First-principles data

crystal & space group & case & functional & remark & result \\
\hline
intermetallic YCu2Zn3 & P6/mmm, no. 191 & cadmium substitutional on copper, 1 of 12 replaced & DFT-r2SCAN & - & substitution energy 0.53 eV \\
hafnium zirconium nitride (Hf3Zr5N8) & R-3m, no. 166 & tantalum substitutional on zirconium (site 3 of 3), 1 of 10 replaced & DFT-r2SCAN & - & density of states within about 0.4 eV of the Fermi level 0.302 states/eV per atom \\
SrPt2SnAs & P21/m & (010) surface, 6.7 Å film & DFT-HSE06 & doubtful: it includes the strain energy of another functional's geometry & surface energy 0.80 J/m2 \\
zirconium tungsten molybdenum sulfide (ZrWMo2S8) & P3m1, no. 156 & - & DFT (LDA) & - & density of states within about 0.4 eV of the Fermi level 0.145 states/eV per atom \\
Ca6Si2SO & C2/m, no. 12 & - & DFT-r2SCAN & - & volume 24.4 Å³/atom \\
intermetallic TiTaWRu & P4mm, no. 99 & (110) surface plane, film thickness 8.9 Å & mTASK & - & work function 4.05 eV \\
In7GaAs5Sb3 & Pm & Se substituting for As (site 4 of 5), 1 in 10 & r²SCAN+SOC & - & calculated gap between filled and empty levels 0.000 eV \\
intermetallic W2Ru3Co3 & P-6m2, no. 187 & molybdenum substitutional on tungsten (site 2 of 2), 1 of 6 replaced & r²SCAN+SOC & - & density of states within about 0.4 eV of the Fermi level 0.827 states/eV per atom \\